Simulation summary

amorphous InGaZnO4, O atom (neighbours In at 2.04 Å (which has 4 O), Zn at 2.08 Å (5 O), In at 2.10 Å (6 O)), defect-free, quenched sample 5, 1 eV broadening, energy scale calibrated to ZnO's measured peak
functional: r2SCAN with a full core hole
remark: such values missed their lab check; a learned potential made the glass
O K-edge absorption onset at a cross section of 0.25 Mb: 531.37 eV
O K-edge absorption centroid position in the 528–548 eV window: 538.31 eV
photon energy of the 1st of 4 absorption maxima at the oxygen K edge: 533.0 eV
energy of the 2nd of 4 maxima in the oxygen K-edge X-ray absorption spectrum: 538.5 eV
photon energy at the 3rd of 4 O K-edge absorption maxima: 540.3 eV
4th peak energy in O K-XANES (of 4 peaks): 544.3 eV

amorphous multicomponent oxide with In, Ga and Zn cations in a mole ratio of 1:1:2, O atom (neighbours Zn at 1.83 Å (which has 4 O), Zn at 1.91 Å (4 O), Zn at 1.92 Å (4 O)), defect-free quenched configuration #1, spectral broadening 1 eV, measured ZnO peak used as the energy calibration standard
functional: r2SCAN with half a core hole
remark: such values missed their lab check; a learned potential made the glass
O K-edge absorption onset at a cross section of 0.25 Mb: 531.47 eV
O K-edge absorption centroid position in the 528–548 eV window: 538.82 eV
photon energy of the 1st of 5 absorption maxima at the oxygen K edge: 533.7 eV
energy of the 2nd of 5 maxima in the oxygen K-edge X-ray absorption spectrum: 536.0 eV
photon energy at the 3rd of 5 O K-edge absorption maxima: 537.5 eV
4th peak energy in O K-XANES (of 5 peaks): 539.3 eV

amorphous multicomponent oxide with In, Ga and Zn cations in a mole ratio of 1:3:6, O atom (neighbours Zn at 1.91 Å (which has 3 O), Zn at 1.96 Å (5 O), In at 2.08 Å (4 O); 2.77 Å from the defect) at an O vacancy (charge 0; the missing O was bonded to 1 In, 1 Ga and 2 Zn; nearest metals Ga at 1.7 Å, Zn at 1.7 Å, Zn at 1.9 Å, In at 2.8 Å and Ga at 3.5 Å), broadened by 1 eV, energy scale aligned to the experimental peak of ZnO
functional: LAK with a full core hole on r2SCAN geometries
remark: such values missed their lab check; a learned potential made the glass
O K-edge absorption onset at a cross section of 0.25 Mb: 531.09 eV
O K-edge absorption centroid position in the 528–548 eV window: 538.38 eV
photon energy of the 1st of 3 absorption maxima at the oxygen K edge: 534.8 eV
energy of the 2nd of 3 maxima in the oxygen K-edge X-ray absorption spectrum: 541.5 eV
photon energy at the 3rd of 3 O K-edge absorption maxima: 545.7 eV

amorphous multicomponent oxide with In, Ga and Zn cations in a mole ratio of 2:1:2, O atom (neighbours Zn at 1.95 Å (which has 5 O), Zn at 2.10 Å (5 O), Zn at 2.11 Å (5 O), In at 2.22 Å (6 O)), defect-free quenched configuration #3, spectral broadening 1 eV, measured ZnO peak used as the energy calibration standard
functional: r2SCAN with half a core hole
remark: such values missed their lab check; a learned potential made the glass
O K-edge absorption onset at a cross section of 0.25 Mb: 531.48 eV
O K-edge absorption centroid position in the 528–548 eV window: 538.57 eV
photon energy of the 1st of 4 absorption maxima at the oxygen K edge: 534.0 eV
energy of the 2nd of 4 maxima in the oxygen K-edge X-ray absorption spectrum: 537.7 eV
photon energy at the 3rd of 4 O K-edge absorption maxima: 539.5 eV
4th peak energy in O K-XANES (of 4 peaks): 543.6 eV

amorphous indium zinc oxide with an atomic In:Zn ratio of 1:3, O atom (neighbours Zn at 1.94 Å (which has 4 O), Zn at 1.96 Å (3 O), Zn at 2.16 Å (5 O), In at 2.27 Å (6 O); 2.52 Å from the defect) at an O vacancy (charge +2; the missing O was bonded to 1 In and 3 Zn; nearest metals Zn at 2.1 Å, In at 2.2 Å, Zn at 2.3 Å, Zn at 2.4 Å and In at 3.4 Å), broadened by 1 eV, energy scale aligned to the experimental peak of ZnO
functional: r2SCAN with half a core hole
remark: such values missed their lab check; a learned potential made the glass; includes a lasting rearrangement of the glass
O K-edge absorption onset at a cross section of 0.25 Mb: 531.38 eV
O K-edge absorption centroid position in the 528–548 eV window: 538.51 eV
photon energy of the 1st of 5 absorption maxima at the oxygen K edge: 533.7 eV
energy of the 2nd of 5 maxima in the oxygen K-edge X-ray absorption spectrum: 536.8 eV
photon energy at the 3rd of 5 O K-edge absorption maxima: 538.6 eV
4th peak energy in O K-XANES (of 5 peaks): 545.3 eV

In₂O₃ in the amorphous state, O atom (neighbours In at 2.09 Å (which has 5 O), In at 2.09 Å (6 O), In at 2.11 Å (5 O)), defect-free quenched configuration #1, spectral broadening 1 eV, measured ZnO peak used as the energy calibration standard
functional: r2SCAN with half a core hole
remark: such values missed their lab check; a learned potential made the glass
O K-edge absorption onset at a cross section of 0.25 Mb: 530.87 eV
O K-edge absorption centroid position in the 528–548 eV window: 538.41 eV
photon energy of the 1st of 3 absorption maxima at the oxygen K edge: 533.3 eV
energy of the 2nd of 3 maxima in the oxygen K-edge X-ray absorption spectrum: 538.0 eV
photon energy at the 3rd of 3 O K-edge absorption maxima: 539.8 eV

amorphous indium zinc oxide with an atomic In:Zn ratio of 1:1, O atom (neighbours Zn at 1.96 Å (which has 5 O), Zn at 1.97 Å (4 O), Zn at 2.04 Å (4 O), In at 2.17 Å (6 O)), defect-free quenched configuration #2, spectral broadening 1 eV, measured ZnO peak used as the energy calibration standard
functional: r2SCAN with half a core hole
remark: such values missed their lab check; a learned potential made the glass
O K-edge absorption onset at a cross section of 0.25 Mb: 531.78 eV
O K-edge absorption centroid position in the 528–548 eV window: 538.81 eV
photon energy of the 1st of 3 absorption maxima at the oxygen K edge: 535.8 eV
energy of the 2nd of 3 maxima in the oxygen K-edge X-ray absorption spectrum: 539.0 eV
photon energy at the 3rd of 3 O K-edge absorption maxima: 545.3 eV

amorphous multicomponent oxide with In, Ga and Zn cations in a mole ratio of 3:1:1, O atom (neighbours Ga at 2.01 Å (which has 5 O), In at 2.20 Å (5 O), In at 2.20 Å (5 O), In at 2.27 Å (5 O)), defect-free quenched configuration #3, spectral broadening 1 eV, measured ZnO peak used as the energy calibration standard
functional: r2SCAN with a full core hole
remark: such values missed their lab check; a learned potential made the glass
O K-edge absorption onset at a cross section of 0.25 Mb: 531.74 eV
O K-edge absorption centroid position in the 528–548 eV window: 538.51 eV
photon energy of the 1st of 3 absorption maxima at the oxygen K edge: 533.2 eV
energy of the 2nd of 3 maxima in the oxygen K-edge X-ray absorption spectrum: 539.1 eV
photon energy at the 3rd of 3 O K-edge absorption maxima: 544.1 eV